Computed values

| Compound | Symmetry | Method | Bulk modulus [GPa] |
|---|---|---|---|
| Li₉Mg₂ZnO₃ | P-3m1 | MACE-MPA-0 (machine-learned potential) | 43 |
| Co₂NiAl₂ | R3m | EAM (force field) | 137 |
| LuV₄Cu₃O₁₂ | Im-3 | PET-OMat-S (machine-learned potential) | 208 |
| Ba₂Zn₂Sn | C2/c | SevenNet-0 (machine-learned potential) | 27 |
| HfTa2SiC3 | R3m | SevenNet-l3i5 (machine-learned potential) | 211 |
| Ta3Nb3In2 | I4mm | r2SCAN | 159 |
| Zr₈NiRuGa₂ | P422 | r2SCAN | 115 |
| Mg₂CdZn₂S₅ | I-4m2 | PBEsol | 66 |